DFT results

crystal	symmetry	case	theory	remark	result	experiment
rock-salt YN	Fm-3m	(110) surface, 6.9 Å film	SCAN	-	calculated band gap 1.2 eV	bulk YN (Fm-3m): band gap 1.5 eV
RuCuAl4	I422	(100) surface, 5.9 Å film	PBEsol	-	work function φ 4.3 eV	-
GaAlAsSb	P3m1	Ge substituting for Sb, under -2% of biaxial strain in the (0001) plane (on the ordered crystal's own axes), 1 in 9	LDA	-	cell parameter a 4.034 angstrom; unit-cell parameter c 6.866 angstrom; mean dopant–neighbour distance over the 4 closest atoms 2.398 angstrom; lattice volume change on a per-atom basis -0.173 %	-
In₅GaSb₅As	Cm, No. 8	-	PBEsol+D3(BJ)	doubtful: it includes the strain energy of another functional's geometry	ΔE_mix vs. Cm In₅GaAs₆ and Cm In₅GaSb₆ 18.20 meV atom⁻¹	-
MoWSSe₃	P3m1, No. 156	neutral tungsten vacancy (V_W), 24-site supercell, all Δμ = 0 relative to the elemental phases	SevenNet-l3i5+D3(BJ) (machine-learned potential)	-	formation energy E_f 3.0 eV	-
InAlPSb	Pmm2, No. 25	neutral phosphorus antisite on the aluminum site (P_Al), 32-site supercell, all Δμ = 0 relative to the elemental phases	WC	doubtful: it includes the strain energy of another functional's geometry	formation energy E_f 1.9 eV	-
PtIrGeSi(100)	Pmn2₁, No. 31	3.6 Å thick	PBE	-	calculated band gap 0.0 eV	-
ordered Si₀.₅Sn₀.₅(0001)	P-6m2, No. 187	21.1 Å thick hydrogen-passivated film	PBE	-	E_vac − E_VBM 4.4 eV	-